Simulation summary

## amorphous InGaZnO_x (In/Ga/Zn molar ratio 1/3/6), O atom (bonded to 1 In and 2 Zn; to 1 In and 3 Zn without the defect; 1.85 Å from the defect) at an O vacancy (charge +2; the missing O was bonded to 2 Ga and 1 Zn; nearest metals Ga at 1.8 Å, Zn at 1.9 Å, Ga at 2.7 Å, In at 3.1 Å and Zn at 3.1 Å)
r²SCAN results
remark: not checked against measurements; a learned potential made the glass; without the cell's charged background, about 0.2 eV higher per unit of positive charge; with the core hole its sign may differ
initial-state contribution to the O 1s binding energy shift from the average over O atoms in the defect-free film: -0.74 eV
O 1s BE shift (initial state only, same atom, defective minus pristine): -0.15 eV

## pristine TiC(100), ordered monolayer of the carboxylic acid C7H6O2 (R-COOH → RCOO* + ½ H2, R = phenyl)
BEEF-vdW on rev-vdW-DF2 geometries results
remark: not checked against measurements; a small difference, which magnifies errors
energy change per molecule added on taking the packing density from 3.06 to 3.57 per nm² (negative if energy is released): -1.9 eV
energy change per molecule added on taking the packing density from 3.57 to 4.29 per nm² (negative if energy is released): -1.1 eV

## Li-doped ZnTe (F-43m, 2.8×10²⁰ cm⁻³, 1.56% of Zn sites substituted), neutral dopant repeated periodically, cell clamped at the dopant-free r2SCAN+rVV10 lattice, SO coupling ignored
r²SCAN results
remark: not checked against measurements
Fermi level depth below the valence band maximum (undoped host, rigid-band approximation, same hole concentration): 0.102 eV
rigid-band density of states at the Fermi level of the undoped host at the same hole concentration: 4.2e+21 per eV per cm³

## zircon-type ZrSiO4, H_i-P_Si complex, charge -1, spin 1/2, about C1 symmetry, nucleus: O with 1 Si at 1.61 Å and 2 Zr at 2.19 to 2.23 Å, 2.23 Å from the atom with the most spin
r2SCAN on HSE06 geometries results
remark: this charge is never the stable one
integrated spin magnetization in the atom's Voronoi volume: 0.032 electrons